First-principles data

orthorhombic ZnGaNO (Pca2_1, orthorhombic), As_{N} center, 1 out of 8 | r2SCAN+rVV10 | substitution energy 2.5 eV
stannite Ag2CdSnSe4, Bi_{Se} center, 1 out of 20 | PET-OMat-S+D3(BJ) (machine-learned potential) | substitution energy 1.4 eV